First-principles data

[PBEsol] interfacial diffusion of S at the Ir(111)/α-quartz SiO₂(0001) coincidence interface with O termination, 13:4 coincidence cell, rotation angle 13.9°, SiO₂ strained by -0.4% and -0.4% (remark: the same calculation in r2SCAN missed its lab check; an idealized interface): energy barrier for migration along [1̄01] of the pair formed by S on an Ir site and an Ir vacancy = 2.75 eV, energy barrier for migration along [12̄1] of the pair formed by S on an Ir site and an Ir vacancy = 2.75 eV, energy barrier for S interstitial or interstitialcy migration along [1̄01] = 1.35 eV, energy barrier for S interstitial or interstitialcy migration along [12̄1] = 1.35 eV
[r2SCAN] 4H-silicon carbide (P6₃mc), complex formed by substitutional scandium on the silicon site and silicon on the carbon site, 4H phase, q = +1, Si and C lattice sites with 4 Si–C distances of 1.88–1.89 Å and 4 C–Si distances of 1.88–1.90 Å, respectively (remark: such values missed their lab check): initial-state C 1s core-level binding-energy shift relative to the perfect crystal (single atom 2.9 Å from the defect center, lower value of the 2 inequivalent sites at that distance) = -0.43 eV, C 1s BE shift vs. defect-free bulk in the initial-state approximation (single atom 2.9 Å from the defect centre, higher-valued of 2 environments at this distance) = -0.37 eV, initial-state C 1s core-level binding-energy shift relative to the perfect crystal (single atom 3.0 Å from the defect center, lower value of the 2 inequivalent sites at that distance) = -0.44 eV, C 1s BE shift vs. defect-free bulk in the initial-state approximation (single atom 3.0 Å from the defect centre, higher-valued of 2 environments at this distance) = 0.86 eV, initial-state C 1s BE shift vs. pristine bulk (one atom, 3.1 Å from defect center) = 1.97 eV, initial-state C 1s core-level binding-energy shift relative to the perfect crystal (single atom 3.2 Å from the defect center, lower value of the 2 inequivalent sites at that distance) = 0.58 eV